Compound & Space group & Case & Method & Remark & Result \\
\hline
Ti3Ir2Pt & P4/mmm & - & r²SCAN & - & ΔEf -0.95 eV atom⁻¹ \\
Cs₂CaMgBi₂ & P-4m2 & - & GGA-PBEsol & - & electron band mass 0.11 m0 \\
VPt₄Pd₂ & C2/m & neutral vanadium-on-Pd antisite, 28-atom simulation cell, with respect to the elemental phases & r2SCAN+SOC & doubtful: it includes the strain energy of another functional's geometry & energy of formation -0.96 eV \\
Ti₄CrAlN₂ & P-6m2 & neutral Cr-on-Al antisite (CrAl), periodic cell with 32 atoms & mBEEF & doubtful & net spin magnetic moment per cell 13.42 Bohr magnetons \\